AMSET without the carriers' screening of phonons (r2SCAN's bands fitted to HSE06's, with spin-orbit coupling) run on AlSiCN in P3m1, No. 156 finished: mobility of holes at 600 K by AMSET = 21 cm²/(V s), peak power factor with holes at 600 K by AMSET = 13.9 μW/(cm K²), Seebeck coefficient with 10¹⁹ holes per cm³ at 600 K by AMSET = 445 μV/K, peak figure of merit with holes at 600 K for an assumed lattice = 0.61, mobility of holes at 600 K by AMSET along the second-best axis = 30 cm²/(V s), rate at which polar phonons scatter holes in the pure crystal at 600 K = 60.5 per ps
AMSET without the carriers' screening of phonons (r2SCAN's bands fitted to HSE06's, with spin-orbit coupling) run on KPb in I41/acd, No. 142 finished: mobility of holes at 600 K by AMSET = 5 cm²/(V s), peak power factor with holes at 600 K by AMSET = 2.7 μW/(cm K²), Seebeck coefficient with 10¹⁹ holes per cm³ at 600 K by AMSET = 394 μV/K, peak figure of merit with holes at 600 K for an assumed lattice = 0.15, mobility of holes at 600 K by AMSET along the second-best axis = 6 cm²/(V s), rate at which polar phonons scatter holes in the pure crystal at 600 K = 179.2 per ps
AMSET without the carriers' screening of phonons (r2SCAN's bands fitted to HSE06's, with spin-orbit coupling) run on Li2SnSeS2 in Cmc21 finished: mobility of holes at 600 K by AMSET = 4 cm²/(V s), peak power factor with holes at 600 K by AMSET = 4.9 μW/(cm K²), Seebeck coefficient with 10¹⁹ holes per cm³ at 600 K by AMSET = 468 μV/K, peak figure of merit with holes at 600 K for an assumed lattice = 0.25, mobility of holes at 600 K by AMSET along the second-best axis = 4 cm²/(V s), rate at which polar phonons scatter holes in the pure crystal at 600 K = 285.4 per ps
AMSET without the carriers' screening of phonons (r2SCAN's bands fitted to HSE06's, with spin-orbit coupling) run on CuBSeS in Cc, temperature: 600, bands: hse06, carriers: holes, doping: 19 finished: mobility of holes at 600 K by AMSET = 124 cm²/(V s), mobility of holes at 600 K by AMSET along the second-best axis = 77 cm²/(V s), share of polar phonons in the pure crystal's scattering of holes at 600 K = 94 %, rate at which polar phonons scatter holes in the pure crystal at 600 K = 26.0 per ps, mobility with 10¹⁹ holes per cm³ at 600 K by AMSET = 57 cm²/(V s), conductivity with 10¹⁹ holes per cm³ at 600 K by AMSET = 92 S/cm
AMSET without the carriers' screening of phonons (r2SCAN's bands fitted to HSE06's, with spin-orbit coupling) run on stannite Cu2CdSiTe4 in I-42m, No. 121 finished: mobility of holes at 600 K by AMSET = 81 cm²/(V s), peak power factor with holes at 600 K by AMSET = 24.3 μW/(cm K²), Seebeck coefficient with 10¹⁹ holes per cm³ at 600 K by AMSET = 355 μV/K, peak figure of merit with holes at 600 K for an assumed lattice = 0.85, mobility of holes at 600 K by AMSET along the second-best axis = 75 cm²/(V s), rate at which polar phonons scatter holes in the pure crystal at 600 K = 42.5 per ps